Al1 Sc1 Si1 (No. 189) was studied in DFT (r2SCAN), where its quadrupole coupling size (Al) equals 1.79 MHz and its highest NQR line (Al) equals 0.536 MHz. Within r2SCAN+rVV10, Cs1 Ga1 Se3 Sr1 (No. 63) is found to have a quadrupole coupling size (Sr) of 23.3 MHz, a highest NQR line (Sr) of 3.68 MHz, a field gradient Vzz (Ga) of -9.44 ×10²¹ V/m², a field gradient's asymmetry (Ga) of 0.31, a quadrupole coupling size (Ga) of 39.0 MHz and a highest NQR line (Ga) of 19.8 MHz. Within DFT (r2SCAN), zircon-type dysprosium arsenate is found to have a quadrupole coupling size (O) of 7.86 MHz and a highest NQR line (O) of 2.35 MHz. Within DFT (r2SCAN), B1 Bi3 Ti5 (No. 193) is found to have a quadrupole coupling size (Bi) of 376 MHz and a highest NQR line (Bi) of 61.3 MHz. Within r2SCAN+rVV10, Ga1 O1 S1 Tl1 (No. 29) is found to have a quadrupole coupling size (S) of 16.2 MHz and a highest NQR line (S) of 8.18 MHz. Cu1 La4 N1 (No. 59) was studied in DFT (r2SCAN), where its quadrupole coupling size (N) equals 0.808 MHz and its highest NQR line (N) equals 0.675 MHz. Within r2SCAN+rVV10, C4H12F2Ga2N2O8P2 (No. 2) is found to have a quadrupole coupling size (Ga) of 9.79 MHz, a highest NQR line (Ga) of 5.12 MHz, a field gradient Vzz (P) of -1.02 ×10²¹ V/m², a field gradient's asymmetry (P) of 0.43, a field gradient Vzz (F) of 11.1 ×10²¹ V/m² and a field gradient's asymmetry (F) of 0.35. C21H15BrO (P-1) was studied in r2SCAN+rVV10, where its quadrupole coupling size (Br) equals 551 MHz and its highest NQR line (Br) equals 276 MHz.